Simulation summary

According to RPBE on r2SCAN geometries, Al_Mo in a-Mo2C (unweighted average over sites) (remark: not checked against measurements; a learned potential made the glass; sites were chosen for an easy hop of the host's atom) has a binding energy to a neighboring Mo vacancy (positive = attractive) of 0.22 eV, an energy barrier for hopping into an adjacent Mo vacancy of 0.36 eV and a difference in vacancy-mediated diffusion activation energy from Mo self-diffusion, taken as barrier difference less vacancy binding energy of -0.92 eV.